Task: estimate the r2SCAN+rVV10 result for BeCsMnSe3 [Cmcm, #63].
Answer: nearest neighbours (Be–Se) 2.23 Å, nearest neighbours (Mn–Se) 2.58 Å and nearest neighbours (Cs–Se) 3.55 Å

Task: estimate the r2SCAN result for Sr2Pd3Sb [R-3m].
Answer: colour CIELAB (L*) 78, colour CIELAB (a*) -3, colour CIELAB (b*) 6 and colour CIELAB (C*) 6

Task: estimate the r2SCAN result for C2SbTeZr4 [P-6m2, #187].
Answer: absorption of a small sphere in water (400 to 700 nm) 18 μm²/μm³ and absorption of a small sphere in water (700 to 1350 nm) 5.4 μm²/μm³

Task: estimate the HSE06 result for CaU(PO4)2 [Pnma].
Answer: theoretical band gap 3.24 eV

Task: estimate the r2SCAN result for H5LaMg [Cmcm, #63].
Answer: distance to the next valence band 0.67 eV

Q: What does r2SCAN give for CoScZr [Cm, #8]?
A: The elastic constant (C11) is 131 GPa, the elastic constant (C12) is 55.7 GPa, the elastic constant (C13) is 61.8 GPa, the elastic constant (C22) is 145 GPa, the elastic constant (C23) is 71.0 GPa and the elastic constant (C33) is 133 GPa.

Task: estimate the r2SCAN+U+rVV10 result for Br6MoRb2 [Fm-3m, #225].
Answer: volume 31.8 Å³ per atom

Task: estimate the r2SCAN result for Au3In6Sr2 [P-62m, #189].
Answer: plasma frequency 3.79 eV, rms Fermi velocity 6.64 ×10⁵ m/s, resistivity times mean free path 24.5 ×10⁻¹⁶ Ω m², lowest plasma frequency 3.16 eV, highest plasma frequency 4.82 eV and resistivity times mean free path along best axis 14.0 ×10⁻¹⁶ Ω m²

Task: estimate the r2SCAN+rVV10 result for LaSe4Tl5 [C2/m, #12].
Answer: electron mass (along b) 0.24 m_e, electron mass (at 19° from the normal to the ab plane) 0.25 m_e and electron mass (at 19° from a) 0.66 m_e

Task: estimate the r2SCAN result for Ca3N6Pu2Th [C2/m, #12].
Answer: mean electron mass 5.70 electron masses

Q: What does r2SCAN shifted to the HSE06 gap give for Ag2ScF5 [Pnma]?
A: The refractive index at long wavelengths is 1.68, the electronic permittivity is 2.84, the refractive index at 589 nm is 1.70, the birefringence at long wavelengths is 0.008, the birefringence at 589 nm is 0.008 and the Abbe number is 50.

Q: What does r2SCAN+U give for CoO10P2V2 [P21/c, #14]?
A: The electron density of states mass is 16 m_e, the effective density of conduction states at 300 K is 1.6e+21 per cm³, the distance to the next conduction band of its spin is 0.00 eV, the hole mass is 17 m_e, the hole density of states mass is 11 m_e and the effective density of valence states at 300 K is 9.5e+20 per cm³.

Q: What does r2SCAN+rVV10 give for C6H12MgO14P2 [P-1]?
A: The elastic constant (C44) is 13.6 GPa, the elastic constant (C55) is 28.8 GPa, the elastic constant (C66) is 22.4 GPa, the elastic constant (C14) is -2.0 GPa, the elastic constant (C15) is -10.0 GPa and the elastic constant (C16) is 0.8 GPa.

Task: estimate the r2SCAN+rVV10 result for C19H18N2 [P-1].
Answer: electrons per atom (filled shells, C 2p) 2.8, band centre from the valence band top (filled shells, C 2p) -4.77 eV, electrons per atom (filled shells, H 1s) 0.7, band centre from the valence band top (filled shells, H 1s) -5.33 eV, electrons per atom (filled shells, N 2p) 3.5 and band centre from the valence band top (filled shells, N 2p) -3.51 eV

Task: estimate the r2SCAN result for AsCr2N [Pmmn, #59].
Answer: bulk modulus 152 GPa

Task: estimate the r2SCAN result for AgCaF6Ru [P42nm, #102].
Answer: magnetisation 0.086 T